A neutral S interstitial in Cu3PS4 in P-43m (32-atom cell, from the pure elements) was studied in DFT (PBEsol), where its defect formation enthalpy ΔH_f equals 1.93 eV.